DFT-r2SCAN run on a-In–Ga–Zn–O with cation ratio In:Ga:Zn = 2:1:2, O atom (bonded to 2 In, 1 Ga and 1 Zn; 3.87 Å from the defect) at an O vacancy holding one H (charge +1; as H on metal; the missing O was bonded to 3 In and 1 Ga; nearest metals Ga at 1.9 Å, In at 2.2 Å, In at 2.4 Å, In at 2.5 Å and Ga at 3.4 Å) (remark: such values missed their lab check; a learned potential made the glass) finished: ¹⁷O quadrupolar coupling constant C_Q = 0.90 MHz, asymmetry η_Q of the quadrupole coupling tensor = 0.81